SiF4 adsorbed on Mo(111); detailed balance with unit sticking on rev-vdW-DF2 (remark: this method missed its lab check on binding energies); log10(kd/s⁻¹) for desorption at 200 °C 11.9; log10(kd/s⁻¹) for desorption at 300 °C 12.3; log10(kd/s⁻¹) for desorption at 400 °C 12.6